First-principles data

At the r²SCAN molecular dynamics level, the recoil ejection of AlF3 from the surface of fluorinated α-Al2O3(1-102), with 8.2 terminal F and 8.2 bridging F per nm² (kick along the outward normal to the group AlF3 as a whole with ligands that it shared with its neighbours, which has 3 Al-O and 4 F-Al bonds to the surface and whose Al lies 1.57 Å below the highest atom, 1.22 nm² cell at 0 K, one trajectory after a recoil of 9.952 eV) (remark: may be off, as the trajectory didn't conserve energy well) shows a Δz of AlF₃ at 12.6 fs of 0.57 Å, a Δz of AlF₃ at 24.73 fs of 1.03 Å, a Δz of AlF₃ at 42.53 fs of 1.55 Å, a Δz of AlF₃ at 62.77 fs of 2.02 Å, a Δz of AlF₃ at 89.35 fs of 2.52 Å and a Δz of AlF₃ at 121.43 fs of 3.01 Å.